{"compound": "IrAsTe(010) surface", "space_group": "P2₁/c, No. 14", "system": "12.3 Å slab", "method": "GW (G0W0 from r2SCAN)", "theoretical electronic band gap [eV]": 0.50}
{"compound": "SrCa₃Zn intermetallic", "space_group": "Cm, No. 8", "method": "HSE12s", "theoretical electronic band gap [eV]": 0.00}
{"compound": "copper zinc telluride (CuZnTe₂)", "space_group": "P3m1, No. 156", "system": "(112̄0) facet, 4.1 Å slab", "method": "HSEsol", "theoretical electronic band gap [eV]": 0.00}
{"compound": "AuGa", "system": "(10-10) film, about 10 Å thick, with In for the outermost Ga", "method": "HSEsol+SOC", "theoretical electronic band gap [eV]": 0.00}
{"compound": "Zr₅Ru₄Cu intermetallic", "space_group": "P4/mmm, No. 123", "system": "(101) facet, 12.6 Å slab", "method": "DFT-HSE06", "theoretical electronic band gap [eV]": 0.00}
{"compound": "TiMo₂NbTe₄Se₄", "space_group": "Pm, No. 6", "method": "mBEEF", "theoretical electronic band gap [eV]": 0.00}
{"compound": "titanium niobium sulfide (Ti₃NbS₈)", "space_group": "P3̄m1, No. 164", "method": "DFT (LDA)", "theoretical electronic band gap [eV]": 0.00}
{"compound": "AuSn intermetallic", "space_group": "Pnma, No. 62", "method": "HISS", "theoretical electronic band gap [eV]": 0.00, "expt.": "AuSn (B8_1, P63/mmc): band gap 0 eV (a metal, no gap)"}
{"compound": "Nb₂BAs(112̄0) surface", "space_group": "P6₃/mmc, No. 194", "system": "5.0 Å slab", "method": "DFT-r2SCAN", "theoretical electronic band gap [eV]": 0.00}
{"compound": "rubidium chloride (RbCl₃)", "space_group": "P1̄, No. 2", "system": "(100) facet, 11.0 Å slab", "method": "DFT (LDA)", "theoretical electronic band gap [eV]": 2.18}
{"compound": "TiCo₂Al intermetallic", "space_group": "Imm2, No. 44", "method": "DFT-HSE06", "theoretical electronic band gap [eV]": 0.00}
{"compound": "Cu₂InGaSe₂Te₂(100) surface", "space_group": "C2, No. 5", "system": "11.8 Å slab", "method": "DFT-PBEsol", "theoretical electronic band gap [eV]": 0.85}
{"compound": "Fe3Ir8", "system": "(100) film, about 8 Å thick ({510} on the underlying cubic axes), with Rh for the outermost Ir", "method": "DFT-HSE06", "theoretical electronic band gap [eV]": 0.00}
{"compound": "lanthanum silver copper germanide (LaAgCuGe₂)", "space_group": "I4̄m2, No. 119", "system": "(100) facet, 4.3 Å slab", "method": "DFT-HSE06", "theoretical electronic band gap [eV]": 0.00}
{"compound": "Li2Nb2Se3S", "space_group": "P3m1", "method": "DFT-HSE06", "theoretical electronic band gap [eV]": 1.04}
{"compound": "Ca₂Au₂PSb(112̄0) surface", "space_group": "P3m1, No. 156", "system": "4.4 Å slab", "method": "DFT-HSE06", "theoretical electronic band gap [eV]": 1.09}